Simulation summary

r²SCAN with half a core hole predicts that the mean spectrum of 8 random O atoms in amorphous InGaZnO4 of low density (5.24 g/cm³) (defect-free, quenched sample 4, 1 eV broadening, energy scale calibrated to ZnO's measured peak) (remark: not checked against measurements; a learned potential made the glass) has a σ_abs at the only O K-edge peak of 1.05 Mb.